## regular Si-O bond near the interface of orthorhombic Hf0.5Zr0.5O2(100) on amorphous SiO2, 0.6 Å into the amorphous SiO2 from interface 1, total charge 0, reaction: Si-O + H2 → Si-H + H-O
RPBE results
remark: one path at one site in one model; may include a change elsewhere in the stack; not checked against measurements
forward reaction barrier: 2.73 eV
reverse activation energy: 0.60 eV
ΔE_rxn: 2.13 eV

## Si dangling bond backed by two O and one Si near the SiO2/Si(110) interface, 1.4 Å into the amorphous SiO2 from interface 1, total charge 0, reaction: Si• + H2 → Si-H + H
r²SCAN+rVV10 results
remark: one path at one site in one model; the released atom ends up bonded, not free; the same calculation in HSE06 missed its lab check
forward reaction barrier: 0.83 eV
reverse activation energy: 0.76 eV
ΔE_rxn: 0.06 eV

## a Ga dangling bond (backed by three N) near the interface of SiO2 on the polar faces of GaN, 0.7 Å into the GaN from interface 1, the Ga face, (0001), of GaN against SiO2, total charge 0, reaction: Ga• + H2O → Ga-OH + H
RPBE results
remark: one path at one site in one model; the released atom ends up bonded, not free; more than one step, with one saddle converged; not checked against measurements
forward reaction barrier: 1.59 eV

## O-vacancy defect close to the Al2O3-on-GaAs(001) interface (GaAs termination: Ga), 5.8 Å into the amorphous Al2O3 from interface 1, the upper cation-terminated (001) face of GaAs against Al2O3, total charge +1, reaction: H in the O vacancy → the vacancy + H on a nearby anion
DFT-HSE06 results
remark: one path at one site in one model; an end point may not be fully relaxed; not checked against measurements
forward reaction barrier: 2.20 eV
reverse activation energy: 0.39 eV
ΔE_rxn: 1.81 eV

## O vacancy close to the Ge(001)/GeO2 interface, 2.1 Å into the amorphous GeO2 from interface 1, total charge 0, reaction: Ge-Ge + H2 → Ge-H + H-Ge
HISS results
remark: one path at one site in one model; may include a change elsewhere in the stack; not checked against measurements
forward reaction barrier: 2.85 eV
reverse activation energy: 2.16 eV
ΔE_rxn: 0.69 eV

## near-interface Si dangling bond with two Si and one O back-bonds at SiO2 on Si-strained Si0.75Ge0.25(001), 0.7 Å into the Si0.75Ge0.25 from interface 2, total charge +1, reaction: Si-H + H in a bond of the channel → bare Si + H2
HISS results
remark: one path at one site in one model; the H2 is bound to the site; the same calculation in HSE06 missed its lab check
forward reaction barrier: 1.36 eV
reverse activation energy: 0.91 eV
ΔE_rxn: 0.45 eV

## an O vacancy near the interface of amorphous ZrO2 on amorphous Al2O3, 0.9 Å into the amorphous Al2O3 from interface 1, total charge +1, reaction: H in the O vacancy → the vacancy + H on a nearby anion
HISS results
remark: one path at one site in one model; not checked against measurements
forward reaction barrier: 3.31 eV

## regular C-C bond near the SiO2/4H-SiC interface (polar faces, model 4), 1.1 Å into the 4H-SiC from interface 1, the Si face, (0001), of 4H-SiC against SiO2, total charge 0, reaction: C-C + H2 → C-H + H-C
DFT-r2SCAN results
remark: one path at one site in one model; not checked against measurements
forward reaction barrier: 3.54 eV
reverse activation energy: 3.37 eV
ΔE_rxn: 0.17 eV